DFT results

formula  system  functional  remark  result
N vacancy with added Cl near the SiO2/GaN(1-100) interface  located in GaN, interface 1 at a distance of 0.5 Å  DFT-r2SCAN  one site in one model; one charge is only metastable; includes a wider rearrangement of the stack; its depth differs with its charge; the same calculation in HSE06 missed its lab check  Et − Ev (+2/+1), GaN 2.65 eV
an N vacancy near the interface of Al2SiO5 on GaN(0001)  3.5 Å into the GaN from interface 2, the N face, (000-1), of GaN against Al2SiO5, at a site bonded to 4 Ga  HISS  one site in one model; a metastable level in HSE06; the same calculation in HSE06 missed its lab check  Et − Ev (+1/0), GaN 4.06 eV; Et − Ev (0/-1), GaN 3.59 eV
S on N's site with added H near the interface of Al2O3 on GaN(0001)  Al2O3/GaN interface 1, gallium-polar (0001) orientation of the GaN, 4.1 Å into the GaN  DFT-HSE06  one site in one model; a metastable level; this method missed its lab check  Et − Ev (+1/0), GaN 1.58 eV
an N dangling bond (backed by two Si) with added F near the interface of Si3N4 on the polar faces of GaN  2.5 Å into the amorphous Si3N4 from interface 2, the N face, (000-1), of GaN against Si3N4  HISS  one site in one model; a lower structure may be missing; the passivant doesn't stay bonded at the defect; the defect moves or rebonds away from this site; the same calculation in HSE06 missed its lab check  Et − Ev (+1/0), GaN 2.68 eV